FeOsCl8 in Cmcm
functional: r2SCAN with spin-orbit coupling, self-consistent
K (self-consistent r2SCAN+SOC): 1.14 MJ/m³
magnetocrystalline anisotropy energy per magnetic site in r2SCAN with self-consistent spin-orbit coupling: 0.912 meV